an unsupported (101) nanosheet comprising 8 cationic layers of orthorhombic Pca21-HfO2 (c-axis polarization, 3 HF added to each side of the slab, in-plane cell area 36 Å²) was studied in r²SCAN+rVV10 (remark: not checked against measurements; it may have no barrier to the lower form; only metastable), where its percentage change from bulk in the separation of cation layers 7 and 8 (labelled from the positively polarised face) equals 4.8 %. Within r²SCAN+rVV10, an unsupported (101) nanosheet comprising 8 cationic layers of orthorhombic Pca21-ZrO2 (P ∥ c, 3 O exchanged for 2 N, 1 × per face per 37 Å² surface cell, face polarity taken from the as-cut film) (remark: not checked against measurements; the film left that phase as it relaxed, and what it became depends on the search) is found to have a percentage change from bulk in the separation of cation layers 7 and 8 (labelled from the positively polarised face) of -18.7 %.